| Compound | Functional | Remark | Activation energy from the adsorbed reactant [eV] |
|---|---|---|---|
| the reaction cyclo[C(C(CH2)2)CHCHC(CH3)CHCH]* → cyclo[C(C(CH2)2)CCHC(CH3)CHCH]* + H* on Ru(10-15) | optB88-vdW//rev-vdW-DF2 | the same calculation in rev-vdW-DF2 missed its lab check | 0.76 |
| loss of one H atom from adsorbed CH₂CH(CH₂)O to the Mo(321) surface, leaving CH₂CH(CH)O* and H* | r²SCAN+rVV10//rev-vdW-DF2 | the same calculation in rev-vdW-DF2 missed its lab check | 0.98 |